First-principles data

Measurements on NaFeO2 (R-3m) find a Néel temperature of 11 K (α). At the HSE06 fit to orders, Monte Carlo level, α-NaFeO<sub>2</sub> in #166 (transition: Néel) shows a Néel temperature from HSE06 energy mapping of 62 K.
At the HSE06 fit to orders, Monte Carlo level, tetragonal CaV<sub>4</sub>O<sub>9</sub> in #85 (transition: Néel) shows a Néel temperature from HSE06 energy mapping of 11 K.